Calculated properties

compound; case; method; remark; barrier for the same area of wall without the defect [eV]
Fe in place of Ti paired with a vacancy of O at the 180° domain wall on (100) in tetragonal BaTiO3; with a and b clamped to SrTiO3, charge +1, defect at (0.5, 0.5, 0.5) and (0.5, 0.5, 0) of the non-polar parent's cell, one defect per 65 Å² of wall, wall moving held flat; PBEsol on r2SCAN+rVV10 geometries; not checked against measurements; 0.307
Fe in place of Ti paired with a vacancy of O at the head-to-tail 90° domain wall on (101) in tetragonal PbTiO3; charge +1, defect at (0.5, 0.5, 0.5) and (0.5, 0.5, 1) of the non-polar parent's cell, one defect per 89 Å² of wall; r2SCAN on r2SCAN+rVV10 geometries; "not checked against measurements; a lower bound"; 0.047
Mg replacing Al at the 180° (10-10) DW in wurtzite-phase AlN; the zigzag inversion boundary IDB*, at +4% biaxial strain across the polar axis, charge -1, one defect per 94 Å² of wall, wall moving held flat; r2SCAN on r2SCAN+rVV10 geometries; not checked against measurements; 2.039
Bi in place of Hf at the 180° domain wall on (010) in polar orthorhombic (Pca21) Hf0.5Zr0.5O2; with the tetragonal pattern reversed and the polar layers in register, which is locally Pbca, cations ordered in planes that alternate along c, charge -1, defect at (0, 0, 0) of the non-polar parent's cell, one defect per 53 Å² of wall, wall moving with oxygen crossing the cation plane; PBEsol on r2SCAN+rVV10 geometries; not checked against measurements; 0.729
Si replacing Al at the 180° (21-30) DW in wurtzite-phase AlN; an IDB* with a kink every 2½ cells, whose step moves those kinks, charge +1, one defect per 123 Å² of wall; LDA on r2SCAN+rVV10 geometries; not checked against measurements; 1.448
180° domain wall on (10-10) in wurtzite-type GaN containing a Ga vacancy; the zigzag inversion boundary IDB*, charge -3, one defect per 99 Å² of wall, wall moving held flat; PBEsol on r2SCAN+rVV10 geometries; not checked against measurements; 3.305
paired Y_Hf and V_O at the 180° DW on (100) in o-HfO2 (Pca2_1); with the tetragonal pattern reversed and the polar layers in register, charge +1, defect at (0, 0, 0) and (0.25, -0.25, -0.25) of the non-polar parent's cell, 3-fold O site, one defect per 51 Å² of wall, wall moving with oxygen crossing the cation plane; LDA on r2SCAN+rVV10 geometries; not checked against measurements; 0.124
Mg in place of Hf at the 180° domain wall on (010) in polar orthorhombic (Pca21) Hf0.5Zr0.5O2; with the tetragonal pattern reversed and the polar layers in register, which is locally Pbca, cations ordered in planes that alternate along c, charge -2, defect at (0, 0, 0) of the non-polar parent's cell, one defect per 53 Å² of wall, wall moving with oxygen crossing the cation plane; r2SCAN on r2SCAN+rVV10 geometries; not checked against measurements; 0.774